Calculated properties

DFT-r2SCAN gives OsTl2F6 (P-3m1) a magnetization M of 0.00 μ_B/atom.
DFT-r2SCAN predicts that Sr3Mg4Si4 (Immm) has a per-atom electron population of the occupied Si(3p) states of 4.2 and a DOS-weighted average of E − E_F over occupied Si 3p states of -2.29 eV.
DFT-r2SCAN predicts that InAu4AgMg2 (R-3m) has a density of states at the Fermi level of 0.25 per eV per atom.
r²SCAN+U predicts that MnCaBaF7 (P21/c) has a separation of the two highest valence bands in the VBM spin channel of 0.00 eV.
r²SCAN+rVV10 gives RuGd7I12 (R-3) a distance between the nearest gadolinium and ruthenium atoms of 2.71 angstrom and a distance between the nearest gadolinium and iodine atoms of 3.11 angstrom.
r²SCAN+rVV10 predicts that Gd2CaTe4 (P2/m) has an average QTAIM charge of Ca of 1.47 e, an average QTAIM charge of Gd of 1.75 e and an average QTAIM charge of Te of -1.24 e.
DFT-r2SCAN gives TbNaSi2O6 (P-1) (remark: 4f levels left out) a convex hull distance ΔE_hull of 1 meV/atom and a ρ of 3.93 g cm⁻³.
DFT-r2SCAN predicts that tin-119 Mössbauer spectra of Sn3AlSr2 (Cm) has an average isomer shift relative to CaSnO3 or SnO2 of 2.20 mm/s.